## BaSrMnCu2As2O2 (I4mm, tetragonal)
r²SCAN results
magnitude of e²qQ/h at the O site: 4.37 MHz
highest pure quadrupole resonance frequency of oxygen: 1.25 MHz

## Ba2HTeF (I-4m2, tetragonal)
r²SCAN+rVV10 results
magnitude of e²qQ/h at the H site: 0.0014 MHz
highest pure quadrupole resonance frequency of hydrogen: 0.0011 MHz
tellurium electric field gradient (V_zz): 4.21 ×10²¹ V/m²
EFG asymmetry (Te): 0.00
fluorine electric field gradient (V_zz): 0.147 ×10²¹ V/m²
EFG asymmetry (F): 0.00

## BaLa2BeS5 (P21/c)
r²SCAN results
magnitude of e²qQ/h at the Be site: 0.152 MHz
highest pure quadrupole resonance frequency of beryllium: 0.082 MHz

## Ba3Sr2CaO6 (C2/m, monoclinic)
r²SCAN results
magnitude of e²qQ/h at the Ca site: 0.809 MHz
highest pure quadrupole resonance frequency of calcium: 0.173 MHz

## ScCuB (Cmcm, orthorhombic)
r²SCAN results
magnitude of e²qQ/h at the Cu site: 12.4 MHz
highest pure quadrupole resonance frequency of copper: 6.28 MHz
boron electric field gradient (V_zz): -0.58 ×10²¹ V/m²
EFG asymmetry (B): 0.36
magnitude of e²qQ/h at the B site: 0.566 MHz
highest pure quadrupole resonance frequency of boron: 0.289 MHz

## InGa2Sn (Cmcm, orthorhombic)
r²SCAN results
magnitude of e²qQ/h at the Ga site: 9.79 MHz
highest pure quadrupole resonance frequency of gallium: 4.99 MHz
tin electric field gradient (V_zz): -2.55 ×10²¹ V/m²
EFG asymmetry (Sn): 0.64

## Na3Bi2ScSe6 (C2/m)
r²SCAN+rVV10 results
magnitude of e²qQ/h at the Sc site: 0.346 MHz
highest pure quadrupole resonance frequency of scandium: 0.070 MHz

## NaLuMo2O8 (I-4, tetragonal)
r²SCAN results
magnitude of e²qQ/h at the Lu site: 562 MHz
highest pure quadrupole resonance frequency of lutetium: 121 MHz